{"compound": "the gas-phase reaction MoCl5 + Si(OH)(OSiH3)3 → Mo(OH)Cl4 + SiCl(OSiH3)3", "system": "second reactant: a molecular model of a lone silanol; surface modeled: silica", "method": "ωB97X-D3(BJ)", "reaction entropy at 298 K and 1 bar [J/(mol K)]": 10.0, "zero-point contribution to the reaction enthalpy [kJ/mol]": -2.3}
{"compound": "gas-phase protolysis Rh(C2H4)2(acac) + HCl → Rh(C2H4)2Cl + Hacac", "system": "Hacac: acetylacetone (enol), acac: acetylacetonate", "method": "ωB97X-D3(BJ)", "reaction entropy at 298 K and 1 bar [J/(mol K)]": 56.1, "zero-point contribution to the reaction enthalpy [kJ/mol]": 9.2}